HSE06 run on missing N atom near the interface of a SiO2 film on GaN(1-100), 1.7 Å into the GaN from interface 1, at a site bonded to 4 Ga, Fermi level at the VBM of GaN, against N2 molecules (remark: one site in one model; includes a wider rearrangement of the stack; not checked against measurements) finished: formation energy (charge +3) = -0.63 eV, formation energy (charge -1) = 6.55 eV
rev-vdW-DF2 run on CH3CH2O on C2H5-precovered Ru(0001) (4.9 C2H5/nm²), slab cell with a surface area of 1.02 nm² (remark: this method missed its lab check on clean surfaces; the layer has a lower arrangement that the search missed; the search may have missed a lower arrangement of the layer) finished: formation energy (against CH4(g), H2O(g) and H2(g)) = 1.06 eV, change in adsorption energy from the clean surface (positive if weaker) = 0.36 eV
r²SCAN run on near-interface V_Ga, fully strained (pseudomorphic) Al0.5Ga0.5N on GaN(0001), 3.6 Å into GaN from interface 1, Ga-face (0001) GaN against Al0.5Ga0.5N, site bonded to 4 N, EF at the GaN VBM, μ_Ga from α-Ga (remark: one site in one model; the defect moves or rebonds away from this site; not checked against measurements) finished: formation energy (charge +3) = 7.09 eV, formation energy (charge +2) = 7.45 eV
RPBE//rev-vdW-DF2 run on CH3C(C)NH adsorbed on Pt(111) (remark: the same calculation in rev-vdW-DF2 missed its lab check) finished: formation energy (against CH4(g), NH3(g) and H2(g)) = 4.29 eV
r2SCAN+rVV10//rev-vdW-DF2 run on SiH2Cl adsorbed on Si-terminated RhSi(011) (MnP type, axes b < a < c) carrying 8.8 preadsorbed Cl per nm², slab cell with a surface area of 1.58 nm² (remark: the same calculation in rev-vdW-DF2 missed its lab check on clean surfaces; the layer rearranges into a higher form than its reference, and a lower one may exist; an adsorbed state may be short-lived) finished: formation energy (against SiH4(g), HCl(g) and H2(g)) = -1.59 eV, change in adsorption energy from the clean surface (positive if weaker) = 0.72 eV
r2SCAN+rVV10//rev-vdW-DF2 run on Zr(CH3CH(CH2)CH3)Br3 adsorbed on Al-terminated D023-ZrAl3(110) (remark: the same calculation in rev-vdW-DF2 missed its lab check) finished: formation energy (against Zr(s), HBr(g), CH4(g) and H2(g)) = -4.27 eV
HISS run on Al vacancy near the Si3N4/Al0.25Ga0.75N interface, polar faces of Al0.25Ga0.75N, 5.8 Å into the Al0.25Ga0.75N from interface 1, the metal face, (0001), of Al0.25Ga0.75N against Si3N4, at a site bonded to 4 N, Fermi level at the VBM of Al0.25Ga0.75N, against fcc Al (remark: one site in one model; the defect moves or rebonds away from this site; a hybrid's energy for a metal is a doubtful reference; not checked against measurements) finished: formation energy (charge +4) = 5.48 eV, formation energy (charge +3) = 6.00 eV, formation energy (charge +2) = 7.76 eV, formation energy (charge +1) = 9.13 eV
optB88-vdW//rev-vdW-DF2 run on cyclo-[C(CHCH)CHCHCHCH] on Al-terminated Ni2Al3(10-11) (remark: the same calculation in rev-vdW-DF2 missed its lab check) finished: formation energy (against CH4(g) and H2(g)) = 6.38 eV
optB88-vdW//rev-vdW-DF2 run on adsorbed SiH3SiH2SiH2 on tetragonal MoSi2(112) (Si termination, 6.5 Br/nm² preadsorbed), slab cell with a surface area of 1.24 nm² (remark: the same calculation in rev-vdW-DF2 missed its lab check on clean surfaces; the surface itself rearranges; the layer rearranges into a higher form than its reference, and a lower one may exist; the layer has a lower arrangement that the search missed) finished: formation energy (against SiH4(g) and H2(g)) = -0.20 eV, change in adsorption energy from the clean surface (positive if weaker) = 0.85 eV
RPBE//rev-vdW-DF2 run on H adatom on Ir(211) already carrying 9.1 CO species/nm², slab cell with a surface area of 1.09 nm² (remark: the same calculation in rev-vdW-DF2 missed its lab check on clean surfaces) finished: formation energy (against H2(g)) = -0.27 eV, change in adsorption energy from the clean surface (positive if weaker) = 0.38 eV
r²SCAN run on substitutional In on an Al site near the amorphous Al2O3/amorphous InGaZn4O7 interface, 0.3 Å into the amorphous Al2O3 from interface 2, at a site bonded to 4 O, Fermi level at the VBM of amorphous InGaZn4O7, against tetragonal In and fcc Al (remark: one site in one model; not checked against measurements) finished: formation energy (charge 0) = 4.45 eV
rev-vdW-DF2 run on CH3O/Mo(110) with 2.3 acac nm⁻² preadsorbed, 1.75 nm² cell, acac: acetylacetonate (remark: this method missed its lab check on clean surfaces; the layer has a lower arrangement that the search missed) finished: formation energy (against CH4(g), H2O(g) and H2(g)) = -0.33 eV
r2SCAN+rVV10//rev-vdW-DF2 run on CH2 on Al/Cu-terminated θ-CuAl2(101) (remark: the same calculation in rev-vdW-DF2 missed its lab check) finished: formation energy (against CH4(g) and H2(g)) = 1.07 eV
HSE06 run on O vacancy near the interface of HfO2/SiO2 on Si(110), 1.2 Å into the amorphous SiO2 from interface 1, the upper (110) face of Si against SiO2, at a site bonded to 2 Si, Fermi level at the VBM of Si, against O2 molecules (remark: one site in one model; not converged with the cell's size; not checked against measurements) finished: formation energy (charge +1) = 6.12 eV
HSE06 run on an O vacancy near the interface of amorphous La2O3 on amorphous SiO2, 1.5 Å into the amorphous La2O3 from interface 2, at a site bonded to 4 La, Fermi level at the VBM of amorphous La2O3, against O2 molecules (remark: one site in one model; a nearby site is lower; a lower state of another sort isn't counted; not converged with the cell's size; not checked against measurements) finished: formation energy (charge +1) = 2.49 eV
HSE06 run on Ga-on-As substitution close to the interface of a pseudomorphic Al0.25Ga0.75As layer on GaAs(001), 0.9 Å into the GaAs from interface 1, at a site bonded to 4 Ga, Fermi level at the VBM of GaAs, against α-Ga and grey As (remark: one site in one model; a hybrid's energy for a metal is a doubtful reference; not checked against measurements) finished: formation energy (charge -2) = 3.78 eV